| Compound | Space group | System | Functional | Remark | net magnetic moment μ [μ_B/atom] |
|---|---|---|---|---|---|
| ReSTe | P$\bar{6}$m2 | under 6 GPa pressure | LDA | - | 0.00 |
| Ba2FeO6Sn | #47 | - | PBE | - | 0.39 |
| FePtNi$_{2}$ | R$\bar{3}$m | - | vdW-DF | - | 1.10 |
| TiIrO3 | R3c | at 5 GPa | PBEsol | - | 0.17 |
| NaNiSi3O8 | P-1 | - | r2SCAN | - | 0.00 |
| DyZnTl | P6$_{3}$/mmc | - | PBEsol | - | 1.59 |
| InCrV$_{2}$O$_{8}$ | C2/m | -1% isotropic strain within the (001) plane | PBEsol | - | 0.25 |
| TiWCN | P3m1 | [0001] axis strained uniaxially by -1% | PBEsol | - | 0.12 |
| Na$_{2}$ZnCr$_{2}$O$_{6}$ | Fdd2 | - | r2SCAN | - | 0.36 |
| Ba$_{4}$VO$_{6}$ | R$\bar{3}$c | - | PBE+U | - | 0.09 |
| EuIrIn | Pnma | - | PBE+U | - | 2.35 |
| VNbC2 | P-6m2 | -4.5% biaxial strain in the (0001) plane | PBE | - | 0.11 |
| VMoSe$_{3}$S | P3m1 | same cell size and shape as WMoSe$_{3}$S | PBE+D3(BJ) | - | 0.15 |
| Bi$_{2}$FeAlO$_{6}$ | R3 | under uniaxial strain of +2.4% in the [1$\bar{1}$00] direction, other dimensions fixed | HSE06 | not the ground state | 0.50 |
| CrVO4-type PVO$_{4}$ | - | under uniaxial strain of -3.6% in the [100] direction, other dimensions fixed | PBE | not the ground state | 0.33 |
| Fe$_{6}$CoPdNi$_{2}$ | P4mm | [100] axis strained uniaxially by +3% | PBEsol | - | 1.93 |